Calculated properties

According to DFT-r2SCAN, the (110) surface of CaIrZn3 in P4/nmm (ending in IrZn2 over CaZn) has a work function Φ of 4.44 eV. At the DFT-r2SCAN level, S on P's site next to S on P's site in zinc-blende GaP in F-43m shows a metastable (2+/+) charge transition level above the VBM of 1.57 eV. According to r2SCAN with HSE06 band edges, Va_Ba in BaZnF4 in Cmc2_1 (remark: further charges may be stable) has a (−/2−) charge transition level above the VBM of 2.23 eV and a (−/2−) charge transition level below the CBM of 4.90 eV. According to DFT-r2SCAN, a neutral Ag vacancy in delafossite AgAlO2 in R-3m (Ag-rich) has an E_f of 1.41 eV. According to DFT-HSE06, Ce on Na's site in Na3OCl in Pm-3m (remark: further charges may be stable) has a (3+/2+) charge transition level above the VBM of 0.58 eV, a (3+/2+) charge transition level below the CBM of 3.00 eV, a (2+/+) charge transition level above the VBM of 3.51 eV and a (2+/+) charge transition level below the CBM of 0.07 eV. According to r2SCAN+rVV10, the (101) surface of Ag2InAlSe4 in I-4 (ending in Ag over Se and, on the other side, ending in Se over Al, Se and In) has a surface energy averaged over both terminations of 0.51 J m-2 and a mean direction-averaged surface stress (tensile positive) of 0.1 N/m. At the r2SCAN with HSE06 band edges level, F on O's site in Bi12SnO20 in I23 (site 8c at 0.39 0.39 0.39) shows a (+/−) charge transition level above the VBM of 2.52 eV and a (+/−) charge transition level below the CBM of 1.00 eV. According to r2SCAN with HSE06 band edges, Va_Zn in LaYZn2As2O2 in P4mm (in the growth limit that most favours this defect) (remark: further charges may be stable) has an E_form at the VBM (q = +2) of 1.98 eV, an E_form at the VBM (q = +1) of 1.55 eV, an E_form at the VBM (q = 0) of 1.39 eV and an E_form at the VBM (q = -2) of 1.68 eV. According to DFT-r2SCAN, Ni and Zn on each other's sites in ZnNiCr4S8 in F-43m (charge: 0) has an E_f (close antisite pair) of -0.01 eV. According to r2SCAN+rVV10, BiF3 in Imm2 has a calculated electronic band gap of 5.52 eV. According to DFT-r2SCAN, a neutral Cr vacancy in YCr6Ge6 in Amm2 (site 4c at 0.25 0 0.48, Cr-rich) has an E_f of 0.59 eV. At the DFT-HSE06 level, Va_Y in Ba2YAlSe5 in P-1 shows a (+/−) charge transition level above the VBM of 0.97 eV, a (+/−) charge transition level below the CBM of 1.56 eV, a (−/3−) charge transition level above the VBM of 1.43 eV and a (−/3−) charge transition level below the CBM of 1.10 eV. According to DFT-HSE06, the (Si_In–Va_In) defect complex in bixbyite In2O3 in Ia-3 (remark: the host may rearrange around Si_In–v_In(+3); shallow levels aren't counted) has a maximum stable charge of 3 e. According to DFT-r2SCAN, a random alloy of Cr0.25Mo0.75 in Im-3m has a mean abs. μ_spin in Cr spheres of 2.05 μ_B and a mean abs. μ_spin in Mo spheres of 0.47 μ_B. According to DFT-HSE06, a (10-11)-oriented surface of Ti2FeNiSb2 in R3m (top layer Ni, then Sb, from the bulk band edges) has a CBM depth below vacuum of 3.00 eV. According to DFT-r2SCAN, Va_Zr× in Zr3Si in P4_2/n (8g site at (0.03, 0.57, 0.24), under Zr-rich conditions) has a defect formation energy without geometry optimisation of 3.12 eV.